At the RPBE on r2SCAN geometries level, Au migration by the vacancy mechanism in RhAl (space group Pm-3m) (on Al's site, paired with a vacancy of Al, rich limits set by the pure elements or spontaneous vacancies, ignoring other compounds) (remark: the same calculation in r2SCAN missed its lab check; diffusion in real samples may be far faster) shows a diffusion activation energy at the equilibrium vacancy concentration under Rh-rich conditions of 2.44 eV and a diffusion activation energy at the equilibrium vacancy concentration under Al-rich conditions of 4.03 eV.
At the r2SCAN meta-GGA level, Mg migration by the vacancy mechanism in HfN (space group Fm-3m) (on Hf's site, paired with a vacancy of Hf, rich limits set by the pure elements or spontaneous vacancies, ignoring other compounds) (remark: this method missed its lab check; diffusion in real samples may be far faster) shows a diffusion activation energy at the equilibrium vacancy concentration under Hf-rich conditions of 5.30 eV and a diffusion activation energy at the equilibrium vacancy concentration under N-rich conditions of 4.42 eV.
At the PBEsol on r2SCAN geometries level, Hf diffusion by exchange with a vacancy in Ti₂AlC (space group No. 194) (replacing aluminum, with an aluminum-site vacancy as its partner) (remark: the same calculation in r2SCAN missed its lab check; an upper bound; diffusion in real samples may be far faster) shows an equilibrium-vacancy diffusion activation energy with μ_Al set to bulk Al of 3.99 eV.
At the r2SCAN meta-GGA level, Fe diffusion by exchange with a vacancy in molybdenum phosphide (space group No. 187) (at a Mo lattice site with a paired Mo vacancy, rich limits bounded by the pure elements or by spontaneously forming vacancies, no competing compounds included) (remark: this method missed its lab check; diffusion in real samples may be far faster) shows a diffusion activation energy at the equilibrium vacancy concentration under Mo-rich conditions of 6.06 eV and a diffusion activation energy at the equilibrium vacancy concentration under P-rich conditions of 4.64 eV.
According to r2SCAN meta-GGA, Mg migration by the vacancy mechanism in RhSi (space group Pnma) (on Si's site, paired with a vacancy of Si, axes b < a < c, rich limits set by the pure elements or spontaneous vacancies, ignoring other compounds) (remark: this method missed its lab check; diffusion in real samples may be far faster) has a diffusion activation energy at the equilibrium vacancy concentration under Rh-rich conditions of 2.14 eV and a diffusion activation energy at the equilibrium vacancy concentration under Si-rich conditions of 3.83 eV.
At the PBEsol on r2SCAN geometries level, Pd diffusion by exchange with a vacancy in TiAlN₂ (space group No. 141) (ordered alloy, substitutional on the N site, paired with a N vacancy) (remark: the same calculation in r2SCAN missed its lab check; diffusion in real samples may be far faster) shows a diffusion activation energy at the equilibrium vacancy concentration, N₂ reference of 6.42 eV.
According to r2SCAN meta-GGA, Rh diffusion by exchange with a vacancy in nickel disilicide (space group No. 225) (at a Ni lattice site with a paired Ni vacancy, rich limits bounded by the pure elements or by spontaneously forming vacancies, no competing compounds included) (remark: this method missed its lab check; an upper bound; diffusion in real samples may be far faster) has a diffusion activation energy at the equilibrium vacancy concentration under Ni-rich conditions of 5.98 eV and a diffusion activation energy at the equilibrium vacancy concentration under Si-rich conditions of 5.64 eV.
According to RPBE on r2SCAN geometries, Fe migration by the vacancy mechanism in MoC (space group P-6m2) (on C's site, paired with a vacancy of C, rich limits set by the pure elements or spontaneous vacancies, ignoring other compounds) (remark: the same calculation in r2SCAN missed its lab check; a lower path may be missing; diffusion in real samples may be far faster) has a diffusion activation energy at the equilibrium vacancy concentration under Mo-rich conditions of 3.61 eV and a diffusion activation energy at the equilibrium vacancy concentration under C-rich conditions of 3.98 eV.